Computed values

Mg<sub>3</sub>BN<sub>3</sub> [P4/mmm] | r2SCAN meta-GGA | electron effective mass 0.30 m_e
YHBr<sub>2</sub> [P6<sub>3</sub>/mmc] | r2SCAN+D3(BJ) | electron effective mass 1.06 m_e
CsKCa<sub>2</sub>As<sub>2</sub> [P4mm] | SCAN | electron effective mass 0.26 m_e
CaZnSe<sub>2</sub> [R-3m] | HISS | electron effective mass 0.33 m_e
BaPdO<sub>3</sub> [R-3] | r2SCAN meta-GGA | electron effective mass 2.50 m_e
InAlO<sub>3</sub> [R3c] | DFT (PBEsol) | electron effective mass 0.28 m_e
NaBrCl<sub>2</sub> [P6<sub>3</sub>/mmc] | DFT (PBEsol) | electron effective mass 0.65 m_e
Ca<sub>5</sub>Bi<sub>2</sub>O<sub>2</sub> [P4/mmm] | MS1 | electron effective mass 0.19 m_e
Mg<sub>2</sub>HgSTe<sub>2</sub> [Imm2] | HISS | electron effective mass 0.19 m_e
Rb2KInBr4 [P2/m] | DFT-LDA | electron effective mass 0.55 m_e
GaTaO<sub>4</sub> [Cmmm] | optB88-vdW | electron effective mass 0.61 m_e
YVS<sub>4</sub> [P-1] | BEEF-vdW (remark: doubtful) | electron effective mass 2.85 m_e
NaAgGe2H6 [Pm] | DFT (PBEsol) | electron effective mass 0.48 m_e
HfV<sub>2</sub>WO<sub>10</sub> [P4] | DFT (PBEsol) (remark: doubtful) | electron effective mass 1.01 m_e
MgCdZn<sub>5</sub>O<sub>7</sub> [R3m] | r2SCAN meta-GGA | electron effective mass 0.21 m_e
K<sub>4</sub>AuBr<sub>2</sub>Cl [P2/m] | TASK | electron effective mass 0.79 m_e
SrTaNO<sub>2</sub> [Ima2] | mTASK | electron effective mass 0.49 m_e
Cs<sub>3</sub>RbSr<sub>2</sub>Ca<sub>2</sub>As<sub>4</sub> [Fmm2] | DFT (PBEsol) | electron effective mass 0.22 m_e
LiYPtSi [F-43m] | DFT (PBEsol) | electron effective mass 0.51 m_e
K<sub>4</sub>Na<sub>2</sub>AsP [P-6m2] | DFT-LDA | electron effective mass 0.13 m_e
Ca<sub>2</sub>TeF<sub>2</sub> [I4/mmm] | r2SCAN meta-GGA | electron effective mass 1.12 m_e
Gd<sub>3</sub>Cu<sub>2</sub>AgO<sub>6</sub> [C2/m] | DFT (PBEsol) (remark: doubtful) | electron effective mass 2.13 m_e
ZnBiAsSe [R3m] | optB88-vdW (remark: doubtful: the gap is so narrow that the bands may be inverted) | electron effective mass 0.43 m_e
AuBr [I4<sub>1</sub>/amd], using the AuCl cell parameters | GLLB-SC | electron effective mass 0.18 m_e
CaNbVO6 [Cm] | r2SCAN meta-GGA (remark: doubtful) | electron effective mass 2.53 m_e
Mg<sub>4</sub>Zn<sub>2</sub>S<sub>3</sub>Se<sub>3</sub> [P3m1] | MGGAC | electron effective mass 0.26 m_e
GaAlSTeSe [P1] | DFT-LDA | electron effective mass 0.37 m_e
Mg<sub>3</sub>Cd<sub>3</sub>HfO<sub>8</sub> [C2/m] | HLE16 | electron effective mass 0.34 m_e
CaGaAlS4 [Cmcm] | TM (remark: doubtful: the cell isn't fully relaxed) | electron effective mass 0.49 m_e
KInH<sub>2</sub>F<sub>4</sub> [I422] | HSE06 hybrid DFT | electron effective mass 0.90 m_e
AsSe<sub>2</sub>S<sub>3</sub>F [P1] | HSE06+D3(BJ) (remark: doubtful: it relaxed to a cell whose proportions differ from the given one's by over 8%) | electron effective mass 0.67 m_e
Sr2MnPbTe4 [P2/m] | r2SCAN meta-GGA (remark: doubtful) | electron effective mass 0.57 m_e